[hybrid DFT (HSE06)] monoclinic beryllium cadmium selenide (BeCdSe2) [Cm], -2.25% biaxial strain in (010), no Poisson relaxation: calculated band gap = 2.74 eV
[BLYP] rhombohedral sodium yttrium bismuth oxide (NaYBi2O6) [R3]: energy of formation = -1.85 eV per atom
[hybrid DFT (HSE06)] hexagonal Sc-Ti compound ScTi5 [P-62m], in the ScZr5 lattice (remark: without LO-TO splitting): top optical phonon = 217 cm⁻¹
[DFT (LDA)] orthorhombic vanadium aluminum germanide (V6AlGe) [Amm2]: energy of formation = -0.23 eV per atom
[DFT (PBEsol)] Ti2ZnGa [P4/mmm]: elastic constant C13 = 105.7 GPa, elastic constant C33 = 171.3 GPa, elastic constant C44 = 112.7 GPa, Drude plasma energy (mean over directions) = 4.250 eV, Drude plasma energy (in the basal plane) = 4.658 eV, Drude plasma energy (along c) = 3.285 eV
[DFT (r2SCAN)] CoIn2SnBi [P3m1]: lowest optical phonon at the zone centre (negative if imaginary) = 51.66 cm⁻¹
[hybrid DFT (HSE06)] tetragonal Nb-Rh-Al compound NbRhAl2 [P4/mmm]: bulk modulus = 181 GPa
[DFT (r2SCAN)] cubic Fr2AgAsCl6 [Fm-3m], +1.2% biaxial strain parallel to (001): density = 4.761 g/cm³, mean distance to the nearest neighbour = 2.779 Å, shortest distance from Ag to its first shell of neighbours = 2.671 Å, longest distance from Ag to its first shell of neighbours = 2.787 Å, strain normal to the (001) plane = -1.133 %